Calculated properties

HfZrAl6 (space group I4mm), (100) surface, 6.0 Å film
functional: DFT (PBE)
remark: doubtful: it includes the strain energy of another functional's geometry
specific surface energy: 1.73 J/m²

α-Ti (space group P63/mmc), (11-20) surface, 10.3 Å film
functional: r2SCAN meta-GGA
remark: doubtful: it includes the strain energy of another functional's geometry
specific surface energy: 2.03 J/m²
expt.: Ti (P63/mmc): mean surface energy 1.7 J/m²